DFT results

At the HSE06 (partly with r2SCAN force constants) + T-matrix and Boltzmann transport level, a P interstitial defect in germanium (Ge) (q = -1, no scattering by free electrons or holes) (remark: the same calculation in r2SCAN missed its lab check on dopants that give free carriers; rough, as its electronic state depends on the k-points; rough, as an atom is too loosely held to be harmonic) shows a defect concentration at which κ_latt(300 K) is 10% below its defect-free value of 8.1e+18 cm^-3 and a defect concentration at which κ_latt(300 K) is 50% below its defect-free value of 1.7e+20 cm^-3.
At the r2SCAN ΔSCF level, a complex of a vacancy on the P sublattice and a Mg substitutional on Ga in gallium monophosphide (GaP) (charge 0, atom: Mg with 3 P at 2.49 to 2.51 Å, part of the defect) (remark: such values missed their lab check, which had only other elements; one k-point can split like atoms by about 0.3 eV; the frozen core may make Mg's shifts 10 to 20% too large) shows a Mg 2p core-level shift with respect to Mg_Ga in the -1 charge state of 1.15 eV, a Mg 2p initial-state CLS vs. Mg_Ga (q = -1) of 1.32 eV and a Mg 2p XPS shift due to final-state effects (referenced to magnesium substituting for gallium in the -1 charge state) of -0.17 eV.